Computed values

We ran PBEsol on NbHf3CN3 (Pm-3m) and found that its density of states within about 0.2 eV of the Fermi level is 0.322 states/eV per atom.
When Ge11Si5 (P3m1) is calculated with vdW-DF-cx (remark: doubtful: the gap is so narrow that the bands may be crossed or inverted), the theoretical smallest direct gap is 0.249 eV.
When RbAsS2 (Cc) is calculated with TPSS (remark: doubtful), the hole mass (harmonic mean over directions) is 2.184 m_e.
We ran AM05 on In2Cu2Te3S (C2) (remark: doubtful: the gap is so narrow that the bands may be crossed or inverted) and found that its theoretical band gap is 0.13 eV.